According to r²SCAN+rVV10, a gain peak (mostly the O-H stretch of hydrogen-bonded OH bonded to two Al) in the infrared difference spectrum (after less before, reacting groups only, field normal to the surface, 20 cm-1 line width) of the step O-H* + SiMe2(NMe2)2 → O-SiMe2(NMe2)* + HNMe2 on hydroxyl-covered (0001) face of alpha-Al<sub>2</sub>O<sub>3</sub> with 15.3 bridged OH groups/nm² (cell area 1.4 nm²) (remark: not checked against measurements; the product may have lower forms) has an increase in I<sub>IR</sub> per cell, reported as one line of the same peak amplitude of 500 km/mol.

According to RPBE on rescaled r²SCAN geometries, an interstitial nitrogen atom (N<sub>i</sub>) in cubic palladium (Pd) in Fm-3m (ground-state site, N source: NH<sub>3</sub>, by-product: H<sub>2</sub>) (remark: the same calculation in r2SCAN missed its lab check on heats of solution; run without spin, though r2SCAN would give the crystal moments) has a heat of solution without zero-point correction of 2.48 eV and a solution energy including r2SCAN zero-point energy of 2.08 eV.

At the r²SCAN + Boltzmann transport with a constant mean free path level, CaSn in Cmcm (r2SCAN structure, axes c < a < b) (remark: not checked against measurements) shows a three-axis-averaged transverse orbital Δρ/ρ(0) at Bℓ = 100 T nm (ℓ the mean free path) of 0.56 %, a three-axis-averaged transverse orbital Δρ/ρ(0) at Bℓ = 1000 T nm (ℓ the mean free path) of 24 %, an orbital LMR at B × MFP = 100 T nm (mean of three axes) of 0.12 % and an orbital LMR at B × MFP = 1000 T nm (mean of three axes) of 3.7 %.

At the r²SCAN+rVV10 level, atomic Cl adsorbed on β-Si3N4(0001) with 6.0 NH2 and 6.0 NH per nm² (coverage 0.67 per nm²) (remark: a self-trapped state could be lower; the gap nearly closes, so it's sensitive to the cell and method) shows a smallest H-acceptor separation among surface-donated N-H···Cl hydrogen bonds of 2.24 Å.